According to HSE06+rVV10 on r2SCAN+rVV10 geometries, one Ta atom on free-standing pristine monolayer 1H-MoTe2 (remark: the same calculation in r2SCAN+rVV10 missed its lab check) has an Eb at the lowest-energy site, relative to the free atom (positive = bound) of 7.08 eV.

According to HSE06 hybrid DFT, a substitutional rhodium impurity at the gallium site (RhGa) in CuAu-I Ga0.5Al0.5As (an ordered alloy, with the pure elements as reservoirs) (remark: a hybrid suits this metal reservoir poorly; not checked against measurements) has a formation energy (EF = Eg/2) of 1.76 eV, a favoured charge state with the Fermi energy at the middle of the band gap of -1 e, a defect formation energy of the +2 charge state for EF at the valence band edge of 1.36 eV, a defect formation energy of the +1 charge state for EF at the valence band edge of 1.42 eV, a defect formation energy of the 0 charge state for EF at the valence band edge of 1.87 eV and a defect formation energy of the -1 charge state for EF at the valence band edge of 2.68 eV.

At the ωB97M-V/SMD//B3LYP-D4 level, aqueous Ge-Si scission with HF2⁻ as the etching species (GeH(GeH3)2-SiH3 cluster for SiGe) (3 further explicit waters, etchant at 1 mol/L, direct path with no adduct) (remark: this method missed its lab check; ωB97M-V's barriers for Ge and SiGe are far above those from measured etch rates) shows an overall free-energy barrier ΔG‡ (25 °C, largest climb from the reactants or any earlier minimum) of 178.0 kJ mol⁻¹, a base-10 logarithm of the per-bond Eyring rate in s⁻¹ at 25 °C and an etchant concentration of 1 mol L⁻¹ of -18.4 and a log10 k_Eyring (second order, per bond, k in L mol⁻¹ s⁻¹, dilute limit, 25 °C) of -18.4.

At the HISS level, a threefold-coordinated Ga atom with one dangling bond and three N neighbours, near the interface between Al2O3 and Al0.25Ga0.75N(0001) (0.9 Å into the Al0.25Ga0.75N from interface 1, the Ga face, (0001), of Al0.25Ga0.75N against Al2O3, total charge 0, reaction: Ga-H + H′2 → Ga-H′ + HH′) (remark: one path at one site in one model; not checked against measurements) shows a ΔEIS relative to a lone neutral passivated DB and H2 gas of 0.89 eV, a transition-state energy relative to the isolated neutral passivated site and gas-phase H2 of 2.14 eV and a product-state energy referenced to the isolated neutral passivated defect and gaseous H2 of 0.54 eV.

According to GGA-PBEsol, wurtzite GaN with Mg on 25% of the cation sites and Si on 25% of the cation sites (stress-free, one quasi-random Ga24Mg12Si12N48 cell, single domain) (remark: the same calculation in r2SCAN+rVV10 missed its lab check) has a d33 of 4.5 pm/V, a d31 of -2.1 pm/V, a d15 of -3.2 pm/V and a d33,f (clamped film, along c) of 3.34 pm/V.

At the transition-state theory on CCSD(T)//PBE0-D3(BJ) level, the gas-phase reaction Hf(iPr)Cl3 → HfHCl3 + propene (remark: not checked against measurements) shows a base-10 logarithm of the high-pressure limiting rate constant (in s⁻¹) at 200 °C of -1.8, a base-10 logarithm of the high-pressure limiting rate constant (in s⁻¹) at 300 °C of 0.8 and a base-10 logarithm of the high-pressure limiting rate constant (in s⁻¹) at 400 °C of 2.6.

According to PBEsol + Boltzmann transport with a constant mean free path, Ta5Ni4P4 [I4/m] (r2SCAN structure) (remark: the same calculation in r2SCAN missed its lab check) has a normal Hall coefficient at 295 K (low field along a, negative for n-type conduction) of 2.51 ×10⁻¹⁰ m³/C, a normal Hall coefficient at 295 K in a weak magnetic field parallel to c (negative for n-type conduction) of 1.20 ×10⁻¹⁰ m³/C and an ordinary ⟨RH⟩ (295 K, B → 0, orientation average) of 2.07 ×10⁻¹⁰ m³/C.

According to r2SCAN-D4//ωB97X-D3(BJ), the gas-phase dissociative electron attachment e⁻ + CH2=C=O → CHCO + H⁻ (parent molecule: ketene) (remark: not checked against measurements) has a 0 K thermochemical threshold energy of 3.62 eV.